Simulation summary

Within DFT-PBEsol, Mg₂AgAlTe₄ in I4̄2m, no. 121 is found to have a hole effective mass m_h* harmonically averaged over directions of 0.378 mₑ, a Hill-averaged shear modulus G_H of 13.69 GPa, a polycrystalline Young's modulus (Hill) of 37.05 GPa, an elastic stiffness constant C11 of 53.84 GPa and an elastic stiffness constant C12 of 36.65 GPa.
Sr2ScAuO6 in Fm-3m (at 9 GPa) was studied in DFT (LDA) (remark: doubtful), where its hole effective mass m_h* harmonically averaged over directions equals 2.131 mₑ.
Within GLLB-SC, Ba₃SSe₂ in Immm, no. 71 is found to have a hole effective mass m_h* harmonically averaged over directions of 0.617 mₑ.
SrO2 in C2/c (+2.25% shear strain between [010] and [001]) was studied in M06-SX (remark: doubtful: the differences between the cells may be largely numerical noise or rounding), where its hole effective mass m_h* harmonically averaged over directions equals 1.577 mₑ.